| formula | symmetry | functional | result |
|---|---|---|---|
| AgCoInF6 | P-31c, trigonal | r2SCAN+U shifted to the HSE06 gap | n⊥c (λ = 589 nm) 1.56; refractive index nc at 589 nm 1.53 |
| CaAu8Sn2 | Immm, orthorhombic | r2SCAN | occupation n_5d per Au atom 9.7; centre of gravity of the occupied Au 5d states with respect to the Fermi energy -4.48 eV; occupation n_5s per Sn atom 1.8; centre of gravity of the occupied Sn 5s states with respect to the Fermi energy -6.88 eV; occupation n_5p per Sn atom 2.6; centre of gravity of the occupied Sn 5p states with respect to the Fermi energy -3.62 eV |
| BaAuSn | Imm2, orthorhombic | r2SCAN | G 25.8 GPa; Young modulus 65.5 GPa; negative ratio of transverse to axial strain 0.27; calculated density 8.53 g/cm^3; bulk modulus (K) 46.1 GPa; Ranganathan–Ostoja-Starzewski anisotropy index 0.38 |
| LiN3O4·2H2O | C2/c, monoclinic | r2SCAN+rVV10 shifted to the HSE06 gap | refractive index approximately perpendicular to (001) at a wavelength of 589 nm 1.42; nb(589 nm) 1.81; refractive index at 589 nm in a direction 6° from the a axis 1.89 |
| Ga2TaNb2S6 | R32, rhombohedral | r2SCAN+rVV10 | cell volume per atom 20.6 Å^3/atom |
| BaMgAu2 | R-3m, rhombohedral | r2SCAN | reflectivity for light of wavelength 450 nm 48 %; reflectivity for light of wavelength 550 nm 52 %; reflectivity for light of wavelength 633 nm 56 %; reflectivity for light of wavelength 650 nm 56 % |
| YAlSn2 | P4/mmm | r2SCAN | cell volume per atom 23.7 Å^3/atom |
| Pd12AlBi3 | P4/mmm, tetragonal | r2SCAN | maximum ρλ over the transport axes 33.5 ×10⁻¹⁶ Ω m² |
| Sr3Rh4Sn4 | I-43m, cubic | r2SCAN | G 32.2 GPa; Young modulus 86.0 GPa; negative ratio of transverse to axial strain 0.33; calculated density 7.15 g/cm^3; bulk modulus (K) 86.2 GPa; Ranganathan–Ostoja-Starzewski anisotropy index 0.01 |
| La4PtS7 | C2/m, monoclinic | r2SCAN | T_vis of a 10 nm film 79 %; hyperbolic window width 0.86 eV; average imaginary part of the interband relative permittivity (800–2500 nm) 0.82 |
| C28H32MnN10O8 | P-1, triclinic | r2SCAN+rVV10 | distance to the convex hull 287 meV per atom; atomisation energy per atom 4.80 eV atom⁻¹; calculated density 1.55 g/cm^3 |
| Na4Fe2(PO4)3 | R-3c | r2SCAN+U | distance to the convex hull 14 meV per atom; calculated density 3.32 g/cm^3 |
| Cs4Na2BiP | P-6m2, hexagonal | r2SCAN+rVV10 | average electron effective mass 0.18 m0 |
| Y2AuZn3Ga4 | P-4m2, tetragonal | r2SCAN | maximum ρλ over the transport axes 20.0 ×10⁻¹⁶ Ω m² |
| La2RhCu4Ga3 | P-4m2, tetragonal | r2SCAN | electronic DOS at the Fermi energy 0.59 per eV per atom |
| InZr4Se8 | R-3m | r2SCAN+rVV10 | imaginary part of the dielectric constant due to interband transitions at 3 eV 5.2; imaginary part of the dielectric constant due to interband transitions at 5 eV 9.3 |